r²SCANh predicts that Ga₃InO₆ (Cm) (remark: without LO-TO splitting) has a highest Γ-point phonon frequency of 784 cm^-1.